Simulation summary

Fe$_{2}$CoMn [P4/mmm], 2 + 2 superlattice
functional: r2SCAN
remark: doubtful: it includes the strain energy of another functional's geometry
formation energy: 0.0 eV/atom

PtSi$_{2}$ [Fm$\bar{3}$m]
functional: RPA@r2SCAN
formation energy: -0.3 eV/atom

MoNbS$_{4}$ [R$\bar{3}$m], 1 + 1 superlattice
functional: r2SCAN-L
remark: doubtful: it includes the strain energy of another functional's geometry
formation energy: -0.9 eV/atom

Al$_{4}$Rh [I4/m]
functional: MACE-MPA-0 (machine-learned potential)
formation energy: -0.4 eV/atom

ReLaRb$_{2}$N$_{4}$ [I$\bar{4}$]
functional: SevenNet-0+D3(BJ) (machine-learned potential)
formation energy: -0.7 eV/atom

SnIn$_{2}$Au$_{2}$ [P3m1]
functional: TM
remark: doubtful: it includes the strain energy of another functional's geometry
formation energy: 0.0 eV/atom

BeCaSbH [P3m1]
functional: HSE06
formation energy: -0.6 eV/atom

TiAl3-type Pd$_{3}$V
functional: BEEF-vdW
remark: doubtful: it includes the strain energy of another functional's geometry
formation energy: -0.2 eV/atom

ordered Hf$_{0.5}$Ti$_{0.5}$PdNiAl [Pmn2$_{1}$], 2 + 2 superlattice
functional: r2SCAN+rVV10
remark: doubtful: it includes the strain energy of another functional's geometry
formation energy: -0.7 eV/atom

Ni$_{3}$Sb [P6$_{3}$/mmc]
functional: r2SCAN
formation energy: -0.1 eV/atom
measured: Ni3Sb (δ, Pmmn): formation enthalpy -75.3 kJ/mol

ordered Sr$_{0.5}$Ca$_{0.5}$MgCu$_{2}$ [P4/mmm], 2 + 2 superlattice
functional: SCAN+rVV10
remark: doubtful: it includes the strain energy of another functional's geometry
formation energy: 0.0 eV/atom

ordered GaSe$_{0.5}$S$_{0.5}$ [P6$_{3}$mc]
functional: PET-OMat-S+D3(BJ) (machine-learned potential)
formation energy: -0.6 eV/atom